First-principles data

1. MoLaO4 in C2/c, No. 15: GGA-PBEsol density of states within about 0.4 eV of the Fermi level 0.362 states/eV per atom, spin polarisation near the Fermi level 62.80 %, shear modulus (Hill average) 56.83 GPa, Young's modulus (Hill average) 150.2 GPa, largest spin moment on one atom 0.487 μB, Poisson's ratio (Hill average) 0.322
2. Co3FeMg2 in R-3m, No. 166, Zn substituting for Co, 1 in 12: HISS (remark: doubtful: the result may owe much to the strain of another method's geometry) density of states within about 0.4 eV of the Fermi level 0.248 states/eV per atom, spin polarisation near the Fermi level 0.84 %, net spin moment of the cell 30.37 μB, largest spin moment on one atom 3.103 μB
3. InGe in P4/mmm, No. 123: r2SCAN-L density of states within about 0.4 eV of the Fermi level 0.499 states/eV per atom
4. Co2CuTe4 in I41/amd, No. 141: r2SCAN-L density of states within about 0.4 eV of the Fermi level 0.391 states/eV per atom
5. Cu3SbSe4 in P-43m, No. 215, P substituting for Se, 1 in 16: r²SCAN density of states within about 0.4 eV of the Fermi level 0.424 states/eV per atom
6. Ag2SnSbTe4 in P2/m, neutral Sn vacancy, 32-atom cell: HSE03 density of states within about 0.4 eV of the Fermi level 0.352 states/eV per atom
7. ordered Hf0.5Zr1.5N in Cmmm, No. 65: r²SCAN density of states within about 0.4 eV of the Fermi level 0.438 states/eV per atom
8. Pt2Co7Mn3 in Pm, No. 6: r²SCAN density of states within about 0.4 eV of the Fermi level 0.883 states/eV per atom, spin polarisation near the Fermi level -38.08 %, largest spin moment on one atom 3.394 μB
9. Cu6AuMn in P-6m2, No. 187, neutral Cu vacancy (site 1 of 2), 24-atom cell: HISS (remark: not the ground state) density of states within about 0.4 eV of the Fermi level 0.256 states/eV per atom, spin polarisation near the Fermi level -2.36 %, net spin moment of the cell 13.94 μB, largest spin moment on one atom 4.534 μB
10. SnAu6Pd in P-6m2, No. 187, Pb substituting for Sn, 1 in 6: r2SCAN+rVV10 density of states within about 0.4 eV of the Fermi level 0.309 states/eV per atom
11. La4CuPdSn8 in Cm: r²SCAN density of states within about 0.4 eV of the Fermi level 0.349 states/eV per atom, energy of mixing from La2CuSn4 and La2PdSn4 in the Amm2 structure -4.830 meV/atom
12. W3Ta2C5 in Amm2, No. 38, neutral W vacancy (site 2 of 2), 30-atom cell: HSE06 density of states within about 0.4 eV of the Fermi level 0.324 states/eV per atom
13. Ag5AuY6 in P2/m, No. 10, Zn substituting for Au, 1 in 4: SOGGA density of states within about 0.4 eV of the Fermi level 0.789 states/eV per atom
14. NbMo2VS8 in Cm, No. 8, neutral interstitial H, 24-atom cell: BEEF-vdW density of states within about 0.4 eV of the Fermi level 0.430 states/eV per atom
15. WNbS4 in P2/m, No. 10: GFN1-xTB (tight binding) density of states within about 0.4 eV of the Fermi level 0.701 states/eV per atom
16. Hf3Zr3TiN8 in R-3m, neutral Ti-on-Hf antisite, 30-atom cell: r²SCAN density of states within about 0.4 eV of the Fermi level 0.251 states/eV per atom
17. Zr2RhPt3Si4 in P-4m2: vdW-DF density of states within about 0.4 eV of the Fermi level 0.284 states/eV per atom
18. Bi2RuSc6 in P-62m, No. 189: TM density of states within about 0.4 eV of the Fermi level 0.975 states/eV per atom
19. NbTa3Hf3C7 in P1, No. 1: MS0 density of states within about 0.4 eV of the Fermi level 0.263 states/eV per atom
20. Mo4Ta3Ti in P4/mmm, No. 123: HSE06 density of states within about 0.4 eV of the Fermi level 0.859 states/eV per atom
21. Sn2CuAu in P1, No. 1, neutral Cu self-interstitial, 24-atom cell: GGA-PBEsol density of states within about 0.4 eV of the Fermi level 0.365 states/eV per atom
22. MgNbGa2 in P4/mmm: r²SCAN density of states within about 0.4 eV of the Fermi level 0.475 states/eV per atom
23. Ti2SiAs3 in P-4m2: r2SCAN-L density of states within about 0.4 eV of the Fermi level 0.337 states/eV per atom
24. Ti3Ni4 in R-3, Na substituting for Ni (14-fold site), 1 in 16: AM05 density of states within about 0.4 eV of the Fermi level 0.980 states/eV per atom